First-principles data

compound	method	freeze-out temp. [K]
silicon strained by −0.55% and containing 3×10¹⁴ boron atoms per cm³	effective-mass theory with HSE06 parameters and dopant level, in ionisation statistics	61.1
Ge-doped GaAs (1×10¹⁴ cm⁻³) under +0.3% strain	effective-mass theory with HSE06 parameters and dopant level, in ionisation statistics	46.3
strained Si (ε = +0.3%) doped to N_Ga = 3 × 10¹³ cm⁻³	effective-mass theory with HSE06 parameters and dopant level, in ionisation statistics	58.4
SiC:P ([P] = 3×10¹⁶ cm⁻³, ε = +0.6%)	effective-mass theory with HSE06 parameters and dopant level, in ionisation statistics	136
GaP doped with Zn to 1×10¹³ cm⁻³ at a strain of +0.6%	effective-mass theory with HSE06 parameters and dopant level, in ionisation statistics	56.5